Simulation summary

Mg(NH3)2Br2 (Pnma) / r2SCAN+rVV10 / electron effective mass along the c axis 0.36 m_e / me* along a 0.36 m_e / electron m* (∥ b) 0.36 m_e
La2(CN2)NCl (Cmmm) / r2SCAN / bulk elastic modulus 78 GPa
Ca3MnO4 (C2/m) / r2SCAN+U / electron effective mass me* at 26° from the (001) normal 0.67 m_e / electron effective mass along [10−1] 0.83 m_e / electron m* (∥ b) 0.88 m_e
Ti6SnSb (Pm-3) / r2SCAN / lightness in the CIE L*a*b* color space 78 / CIELAB a* 1 / colour coordinate b* 6 / C*ab 6